Compound; Space group; Case; Functional; Remark; Result; expt.
Ge1 Pt4 Si3; Pm; -; PBE; doubtful: it includes the strain energy of another functional's geometry; formation energy per atom -0.6 eV atom⁻¹; -
As1 Mg3 P1; Pm; Sb atom occupying a Mg lattice site (site 1 of 3), sublattice concentration 1/18; PBEsol; -; "a 4.295 angstrom; cell length b 4.369 angstrom; length of lattice vector c 6.192 angstrom; doped-site bond distance d_avg, averaged over the 4 nearest neighbours 2.779 angstrom; relative change in volume per atom 2.180 %"; -
GeBi2S2Te2; -; sheet; LDA; doubtful; electron affinity 5.4 eV; -
MoSeTe; P-3m1; -; HSE06@PBE; -; calculated direct gap Eg,dir 1.820 eV; -
Mo1 N1; P6_3/mmc; neutral Mo-site vacancy (site 2 of 2), periodic cell with 32 atoms; LDA; -; mean density of states in a window of roughly ±0.4 eV centred on EF 0.386 states/eV per atom; -
Cs3CoF6; Fm-3m; (110) surface, 6.8 Å film; SevenNet-0 (machine-learned potential); "not the ground state; doubtful: the cells may differ in a second way, such as a distortion that only some of them made, so their differences needn't come from the stated change"; specific surface energy 0.2 J/m^2; -
2H-PbI2; -; 2D form, thickness 1 layer; HSE06@PBE; -; calculated energy gap 3.3 eV; bulk PbI2 (P-3m1): band gap = 2.3 eV
AlB2-type YB2(11-20) surface; -; film thickness 6.5 Å; PBE; doubtful: it includes the strain energy of another functional's geometry; specific surface energy 2.1 J/m^2; -
As1 In2 N1(100) surface; Pmn2_1; film thickness 3.9 Å; r²SCAN; -; "mean nearest-neighbor separation 2.185 angstrom; slab thickness d between the centres of the outermost atoms 3.185 angstrom; shortest interatomic distance 2.052 angstrom"; -
As2 Nb1 P4 Ta5; Cm; -; MACE-MPA-0 (machine-learned potential); -; "G_VRH 124.5 GPa; polycrystalline Young's modulus (Hill) 311.2 GPa; highest Γ-point phonon frequency of the simulation cell 351.0 1/cm; mixing energy relative to Nb3AsP2 and Ta3AsP2 in the Cm structure 3.016 meV atom⁻¹; νH 0.249; polycrystalline longitudinal sound velocity 5.850 km/s"; -
N1 Ta1; P6_3/mmc; -; LAK; -; mean density of states in a window of roughly ±0.4 eV centred on EF 0.115 states/eV per atom; -
1T-SnS2; -; P atom occupying a S lattice site, biaxial ε∥ = +1.6% on (0001), doping level 1/18; r2SCAN+D3(BJ); -; substitutional energy 2.4 eV; -
PtNiGe2; Pmn21; (100) surface, 5.4 Å film; PBEsol; -; "mean nearest-neighbor separation 2.372 angstrom; slab thickness d between the centres of the outermost atoms 3.565 angstrom; shortest interatomic distance 2.301 angstrom"; -
Se1 Te1 Zr1; R3m; -; PBE+D3(BJ); -; "a 3.760 angstrom; length of lattice vector c 19.87 angstrom; ρ_calc 6.100 g cm⁻³; mean nearest-neighbor separation 2.767 angstrom; average layer-to-layer distance 6.622 angstrom"; -
Al2 As1 In3 P4; Cm; Pb atom occupying an In lattice site (site 2 of 3), sublattice concentration 1/9; r²SCAN; doubtful: it includes the strain energy of another functional's geometry; substitutional energy 1.8 eV; -
NiIr3; Pm-3m; -; PBE; -; "ΔE_mix vs. Fm-3m Ir and Fm-3m Ni 89.20 meV atom⁻¹; νH 0.283; polycrystalline longitudinal sound velocity 5.139 km/s; shear sound speed (polycrystalline) 2.827 km/s; Debye temperature derived from elastic moduli 391.0 K"; -
rock-salt HoN; -; -; PBEsol; doubtful; "mean density of states in a window of roughly ±0.2 eV centred on EF 0.628 states/eV per atom; spin polarisation in the vicinity of the Fermi level -92.44 %"; -
PbF2; P41212; (001) surface, 10.0 Å film; HSE06@PBE; -; calculated direct gap Eg,dir 5.303 eV; bulk PbF2 (CaF2 type, Fm-3m): band gap = 5.0 eV (approximate)
As2 Sn1 Zn1; P3m1; -; PET-MAD-S 1.6 (machine-learned potential); -; bulk modulus B 55 GPa; -
Ni1 Si1; Pmmn; Zn atom occupying a Ni lattice site, sublattice concentration 1/16; PBEsol; -; mean density of states in a window of roughly ±0.4 eV centred on EF 0.329 states/eV per atom; -
S1 Ti1(11-20) surface; P-6m2; film thickness 11.4 Å; PBE; -; "mean nearest-neighbor separation 2.446 angstrom; slab thickness d between the centres of the outermost atoms 10.19 angstrom; shortest interatomic distance 2.398 angstrom"; -
Ba3 S1 Se2; P-6m2; neutral Ba-site vacancy (site 2 of 4), periodic cell with 36 atoms; RPBE; doubtful: the moment doesn't fit the electron count, so bands are partly filled on this k-mesh; "M_tot per cell 1.864 Bohr magnetons; maximum spin magnetic moment on a single atom 0.184 Bohr magnetons"; -
Pb2HfZrO6; Imm2; -; MACE-MPA-0 (machine-learned potential); -; highest Γ-point phonon frequency of the simulation cell 761.4 1/cm; -
B20 MnSi(001) surface; P2_13; film thickness 4.5 Å; LDA; -; "mean density of states in a window of roughly ±0.2 eV centred on EF 0.741 states/eV per atom; spin polarisation in the vicinity of the Fermi level -29.17 %; maximum spin magnetic moment on a single atom 2.518 Bohr magnetons"; -
N1 Sr2(11-20) surface; R-3m; film thickness 5.7 Å; PBEsol; -; "mean nearest-neighbor separation 2.366 angstrom; slab thickness d between the centres of the outermost atoms 3.799 angstrom; shortest interatomic distance 2.308 angstrom"; -
Hf1 S2 Se2 Zr1; Cm; 2D form, 2-layer; r²SCAN; doubtful; electron affinity 5.1 eV; -
O3 Rh2(0001) surface; R-3c; film thickness 18.7 Å; r2SCAN+D3(BJ); -; specific surface energy 1.9 J/m^2; -
Mn1 Ni1 Se1 Te1(11-20) surface; P3m1; film thickness 5.8 Å; PBE; doubtful; "mean density of states in a window of roughly ±0.2 eV centred on EF 0.555 states/eV per atom; spin polarisation in the vicinity of the Fermi level 24.83 %"; -
Hf2 I1 Mg1 N3(110) surface; P4/mmm; film thickness 9.0 Å; PBE; -; WF 4.5 eV; -
chalcopyrite ZnGeAs2; -; Si atom occupying an As lattice site, biaxial ε∥ = +3% on (001), doping level 1/16; PBEsol; -; "a 5.829 angstrom; length of lattice vector c 10.82 angstrom; doped-site bond distance d_avg, averaged over the 4 nearest neighbours 2.409 angstrom; relative change in volume per atom -0.261 %"; -
NaCl-type ThN(001) surface; -; film thickness 10.2 Å; PBEsol; -; mean density of states in a window of roughly ±0.2 eV centred on EF 0.554 states/eV per atom; -
Al4 As1 P1 Sb2; P-42m; -; HSE06; -; calculated energy gap 1.3 eV; -